Simulation summary

With hybrid DFT (HSE06), we obtain for a near-interface O vacancy with 2 incorporated F atoms in an amorphous Al2O3/bixbyite In2O3(001) stack (4.7 Å into the bixbyite In2O3 from interface 1) (remark: one site in one model; not checked against measurements) a binding energy (positive if bound) relative to 2 separate atoms of interstitial F 7.2 Å into the bixbyite In2O3 (Fermi level at the VBM of bixbyite In2O3) of -1.52 eV, a binding energy (positive if bound) relative to 2 separate atoms of interstitial F 7.2 Å into the bixbyite In2O3 (Fermi level at mid-gap of bixbyite In2O3) of 3.69 eV and a binding energy (positive if bound) relative to 2 separate atoms of interstitial F 7.2 Å into the bixbyite In2O3 (Fermi level at the CBM of bixbyite In2O3) of 4.21 eV.